Computed values

| compound | symmetry | case | functional | remark | result |
|---|---|---|---|---|---|
| monoclinic Ga₂O₃ | - | complex of Li substituting for Ga and Sn substituting for Ga, lowest-energy configuration for each charge state | HSE06 hybrid DFT | not checked against measurements | relaxation volume in charge state 0 8.7 Å³ |
| α-quartz SiO2 | P3221 | C on O's site next to interstitial Li, charge 0, spin 1/2, about C1 symmetry, nucleus: O with 2 Si at 1.60 Å, 2.79 Å from the atom with the most spin | HSE06 hybrid DFT | - | Np↑ − Np↓ in the atom's PAW sphere 0.013 electrons |
| In₂O₃ in the amorphous state | - | In atom (bonded to 5 O at 2.07 to 2.20 Å) (the lower in coupling of 2 such), quenched sample no. 6, free of defects | r2SCAN meta-GGA | such values missed their lab check, which had only other elements; a learned potential made the glass | ¹¹⁵In C_Q -222 MHz; ηQ 0.83 |
| gas-phase oxidative-addition pathway from Co(CH₂CHCH₂)(CO)₂ + HI to CoH(CH₂CHCH₂)I(CO)₂ | - | - | PW6B95-D3(BJ)//ωB97X-D3(BJ) | the same calculation in ωB97M-V missed its lab check on activation energies | TS enthalpy at 298 K relative to separated reactants (singlet pathway, step 2 of 2) -6.2 kJ/mol |
| wurtzite AlN with In on 16.7% of the cation sites and Y on 16.7% of the cation sites | - | stress-free, one quasi-random Al32In8Y8N48 cell, uniform polarization reversal through the layered hexagonal structure | r2SCAN+rVV10 | not checked against measurements | barrier height for polarization switching 259.3 meV per formula unit; end-point energy difference of the switching path (final minus initial) at fixed dopant arrangement 0.1 meV per formula unit; spontaneous polarization Ps (half the switched charge along c) 116.9 μC cm⁻² |
| tetragonal SrTiO₃ | I4/mcm | Cr substituting for Ti, charge -1, spin 3/2, about C1 symmetry, nucleus: Ti with 6 O at 1.86 to 2.05 Å, 3.84 Å from the atom with the most spin, mean of 3 alike | r2SCAN on HSE06 geometries | hardly checked against measurements for such a metal; some of the distortion may be the host's own; its structure isn't quite that of the measured centre; in a test radical the isotropic part was over 25% off the all-electron value | isotropic HFCC of titanium-47 0.90 MHz; ⁴⁷Ti anisotropic hyperfine coupling b (A∥ = a + 2b) -0.05 MHz |
| one adsorbed Au atom on a (110)-oriented Ta substrate compressed by 3% along both in-plane directions | - | - | DFT (PBEsol) | the same calculation in r2SCAN+rVV10 missed its lab check on metal adatoms | adatom adsorption energy, E_ads = E(slab+atom) − E(slab) − E(atom) -4.597 eV |
| the reaction CH3OH* → CH2OH* + H* on Ru(10-15) precovered with 1.2 chd per nm² | - | 1.69 nm² cell, chd: 1,3-cyclohexadiene | rev-vdW-DF2 | not checked against measurements | reaction energy for separately adsorbed reactants and products -0.30 eV |
| HfSiO4 | I41/amd | Cu on Hf's site, in the growth that favours it most, with chemical potentials relative to the elements of -0.47 eV for Cu and -9.45 eV for Hf | r2SCAN with HSE06 band edges | an unsure finite-size correction; not checked against measurements | defect formation energy at the valence band maximum (q = -3) 13.29 eV |
| m-ZrO₂ | - | complex of Ge substituting for Zr and Sr substituting for Zr, lowest-energy configuration for each charge state | HSE06 hybrid DFT | the pair may not be bound; its two charges lie on unlike sites or axes; not checked against measurements | Fermi level above EV at which the stable charge state changes between -2 and -4, for a hydrostatic volume change of -1.5% 4.486 eV; Fermi level above EV at which the stable charge state changes between -2 and -4, for a hydrostatic volume change of +1.5% 4.217 eV; (-2/-4) charge transition level above the VBM at -2% biaxial strain in the (001) plane 4.749 eV; (-2/-4) charge transition level above the VBM at +2% biaxial strain in the (001) plane 3.971 eV; CTL (-2/-4) referenced to the valence band edge at -1% strain, uniaxial loading along [100] 4.415 eV; CTL (-2/-4) referenced to the valence band edge at +1% strain, uniaxial loading along [100] 4.274 eV |
| acetic acid adsorbed on bare 4H-SiC(11-20) | - | associative (non-dissociative) adsorption at 0.93 nm⁻² | HSE06-D3//r2SCAN+rVV10 | the same calculation in r2SCAN+rVV10 missed its lab check; at best metastable, as a reacted form is lower in r2SCAN+rVV10 | Ead (negative values indicate attraction to the surface) -2.34 eV |
| fluorinated monoclinic HfO2(001), with 7.6 bridging F per nm² | - | N atom (bonded to N and O) of intact adsorbed N2O, coverage 0.95 per nm² | PBEsol ΔSCF on r2SCAN+rVV10 geometries | its lab check passed, but had no case like this; one of several forms of this termination; the surface is metastable, as it has a lower form; less sure, as electrons probably drifted into a level that the hole pulls down | N 1s binding energy (referenced to the vacuum level of the adsorbate-free surface, calibrated to one measured line) 411.49 eV |
| amorphous InGaZnO4 of low density (4.75 g/cm³) | - | O atom (bonded to 2 Ga and 1 Zn; 3.61 Å from the defect) at an O vacancy with one H 4.3 Å away (charge +1; as H on metal; the missing O was bonded to 2 In and 1 Ga; the metals nearest to the vacant site are Ga at 1.9 Å, In at 2.4 Å, In at 2.9 Å, Zn at 3.3 Å and Zn at 4.0 Å) | r2SCAN meta-GGA | not checked against measurements; a learned potential made the glass; without the cell's charged background, about 0.2 eV higher per unit of positive charge; with the core hole its sign may differ | ΔEB(O 1s, initial state) with respect to the pristine-film O average 0.51 eV; O 1s BE shift (initial state only, same atom, defective minus pristine) -0.04 eV |
| amorphous In-Zn oxide (In:Zn = 1:1) | - | O atom (bonded to 1 In and 4 Zn at 2.04 to 2.21 Å), defect-free, quenched sample 5 | HSE06 on r2SCAN geometries | such values missed their lab check; a learned potential made the glass | oxygen-17 quadrupolar coupling C_Q 1.39 MHz |
| thermal ALD of Pt on Pt(111) from Pt(acac)2, then (CH3)2NNH2 | - | doses: 10 Pa for 2 s then 100 Pa for 10 s, with 5 s purges, acac: acetylacetonate | a mean-field microkinetic model on rev-vdW-DF2 (worse than guessing on published processes) | this model missed its lab check; the model has no sink for the precursor's carbon, so any that stays limits growth; no growth of Pt, with solid C favoured; that may be false, as this functional puts deposition too far uphill | net Pt atom uptake per ALD cycle at 100 °C 0.00 atoms/nm²; net Pt atom uptake per ALD cycle at 200 °C 0.00 atoms/nm² |
| NiAl | Pm3̄m | vacancy-mediated Zr diffusion, starting from Zr_Ni + V_Ni, lowest-energy pair with Zr moved to the Al site | PBEsol on r2SCAN geometries | not checked against measurements; an upper bound; activation energies built on it missed their lab check | barrier to long-range 3D migration 2.57 eV; peak energy of the highest impurity–vacancy exchange step, measured from the most strongly bound impurity–vacancy pair 0.94 eV |
| AlP (F-43m) with Cd on 6.25% of the Al sites (1.5×10²¹ cm⁻³) | - | periodic array of neutral dopants, at the undoped r2SCAN lattice, no spin-orbit coupling | HSE06 on r2SCAN geometries | not checked against measurements | unfolded spectral weight at the Fermi level 59 %; Cd contribution to the band at the Fermi level 8.0 %; wavefunction weight of the undoped band on the replaced atom at kF 1.1 % |
| solid Sr(C14H23)2(thf) (C14H23 has SMILES CC(C)c1cc(C(C)C)c(C(C)C)[cH-]1) | - | molecular crystal, space group C2/c, Z = 2 in the primitive cell | r2SCAN-D4//rev-vdW-DF2 | the same calculation in rev-vdW-DF2 missed its lab check on differences between like compounds | subl. enthalpy (298 K) 153.6 kJ/mol |
| C₂H₅ on Br/Mo(110) at an Br precoverage of 5.3 atoms/nm² | - | periodic surface cell of 1.12 square nanometres | optB88-vdW//rev-vdW-DF2 | the same calculation in rev-vdW-DF2 missed its lab check on clean surfaces; the layer rearranges into a higher form than its reference, and a lower one may exist | formation energy w.r.t. CH₄(g) + H₂(g) 1.13 eV; adsorption energy difference from the bare surface (positive if weaker) 0.64 eV |
| free-standing wz-AlN(0001) (bulk space group P6_3mc, thickness of 7 cation layers) | - | 2×2 cell of 33 Å², terminated by 3 OH⁻ (positive face) and 3 H⁺ (negative face), with 1 Al replaced by In in the surface cation layer at the negative face | r2SCAN on r2SCAN+rVV10 geometries | not checked against measurements; sensitive to the arrangement of H | vacuum-level step change ΔΔE_vac (doped minus undoped, positive minus negative side of the polarisation) 0.01 eV |
| amorphous In-Ga-Zn oxide (In:Ga:Zn = 2:3:1) | - | O atom (of a hydroxyl; neighbours In at 2.09 Å (which has 6 O), Ga at 2.15 Å (5 O), In at 2.29 Å (6 O); H at 0.978 Å; 0.98 Å from the defect) at interstitial H (charge +1; as a hydroxyl; nearest metals Ga at 2.5 Å, In at 2.6 Å, Ga at 2.7 Å, In at 2.9 Å and Ga at 2.9 Å) | r2SCAN with half a core hole | such values missed their lab check; a learned potential made the glass | chemical shift of the O K absorption edge onset vs. the same atom with the defect absent 1.60 eV; O K-edge absorption centroid shift relative to the same atom without the defect 1.54 eV |
| ordered Hf₀.₅Zr₀.₅O₂ | Pc | complex of Al substituting for Zr and La substituting for Zr, polar orthorhombic phase, Hf and Zr in alternate (001) planes, charge -2, atom: Al with 5 O at 1.83 to 2.12 Å, part of the defect | HSE06 ΔSCF on r2SCAN geometries | such values missed their lab check, which had only other elements | Al 2p core-level shift with respect to Al_Hf in the -1 charge state -0.22 eV |
| inward migration of atomic fluorine at the (110) surface of rhodium | - | F at 1.6 at./nm², from its strongest binding site on the surface to its strongest within 2.15 Å below it | RPBE + harmonic transition-state theory on rescaled rev-vdW-DF2 geometries and vibrations | not checked against measurements; the saddle leads to a state with a displaced host atom | decimal logarithm of the rate constant k in reciprocal seconds at 200 °C -36.3; decimal logarithm of the rate constant k in reciprocal seconds at 300 °C -27.8; decimal logarithm of the rate constant k in reciprocal seconds at 400 °C -21.9 |
| zircon-type ZrSiO₄ | - | Au at an interstitial site, dopant-favourable growth limit, μ_Au − μ_Au(elemental) = 0 eV | r2SCAN with HSE06 band edges | a lower state may be missing; the guest may have taken a host atom's site; not checked against measurements | defect formation energy at the valence band maximum (q = -1) 11.78 eV |
| NbN | Fm-3m | in tension along [210], other stresses relaxed | r2SCAN meta-GGA | not checked against measurements; in r2SCAN the structure is unstable, or nearly so, even before it's strained; earlier instabilities weren't tested | ε_eng at peak tensile stress 6.2 % |
| reaction TiF₄* → TiF₃* + F* on Al-terminated Al₃Ti(110) precovered with 15.0 F per nm² | - | periodic surface cell of 1.4 square nanometres | harmonic transition-state theory on rev-vdW-DF2 | this method missed its lab check on clean surfaces' barriers; the surface itself rearranges; an adsorbed state may be short-lived; the layer has a lower arrangement that the search missed; the layer rearranges into a higher form than its reference, and a lower one may exist; may include a further rebuilding of the surface; a lower path, on which other bonds change too, may exist; only an estimate, as no saddle converged; may be too fast, as any rise to the separated fragments isn't counted | log10(kf/s⁻¹) at 200 °C -15.3; log10(kf/s⁻¹) at 300 °C -10.6; log10(kf/s⁻¹) at 400 °C -7.3 |
| Ge | - | complex of a substitutional B dopant and a substitutional Bi dopant, lowest-energy configuration for each charge state | DD-r2SCAN | - | relaxation volume in charge state 0 -5.4 Å³; dE_f/dε for biaxial strain in the (001) plane, tension positive, q = 0 32 meV/%; strain derivative of the defect formation energy for uniaxial stress along [110] (tensile strain positive), charge state 0, minimum over defect orientations 9 meV/%; strain derivative of the defect formation energy for uniaxial stress along [110] (tensile strain positive), charge state 0, maximum over defect orientations 23 meV/% |
| single Ga adatom on monolayer MoS₂ | - | - | DFT (PBEsol) | the same calculation in r2SCAN+rVV10 missed its lab check on barriers | lowest hopping diffusion barrier 0.158 eV |
| ferroelectric LiNbO₃ | - | Pd at an interstitial site | r2SCAN with HSE06 band edges | a lower state may be missing; less sure for a partly filled d or f shell; a charge may not be stable; the host's gap is unsure; the guest may have taken a host atom's site | (3+/2+) level relative to the valence band maximum 2.57 eV; (3+/2+) level's depth below the conduction band minimum 2.46 eV |
| GaN | - | Cr substituting for Ga, neutral defect with 3 unpaired electrons, concentration 1 × 10²⁰ cm⁻³, directionally averaged | r2SCAN + T-matrix and Boltzmann transport | this method missed its lab check; leaves out scattering by the defect's spin or reorientation | LTC at 300 K with the defect modelled solely by its mass difference ΔM 213 W/(m K); lattice thermal conductivity κL at 300 K including only the force-constant perturbation of the defect 128 W/(m K) |
| Si | - | complex of a substitutional Al dopant and a substitutional Se dopant, total spin moment of 0 μB in the +1 charge state and 1 μB in the 0 charge state | HSE06 hybrid DFT | such energies were too low in their lab check | Eem for electron capture at q = +1 (vertical, if radiative) 0.17 eV; vertical defect-to-conduction-band transition energy, initial charge 0 0.26 eV; vertical emission energy for radiative hole capture at charge state 0 0.88 eV; E_abs for hole photoemission to the valence band from q = +1 (vertical) 0.97 eV |
| AlH3(N(CH3)3) adsorbed on Ir(111) precovered with 3.1 acac per nm² | - | 1.61 nm² cell, acac: acetylacetonate | optB88-vdW//rev-vdW-DF2 | the same calculation in rev-vdW-DF2 missed its lab check on clean surfaces; a bond is so stretched that an adsorbate may be little more than its pieces; the layer rearranges into a higher form than its reference, and a lower one may exist; an adsorbed state may be short-lived; it may split as it lands; the layer has a lower arrangement that the search missed; the search may have missed a lower arrangement of the layer; the clean surface's cell may differ in width | adsorption energy difference from the bare surface (positive if weaker) 0.95 eV |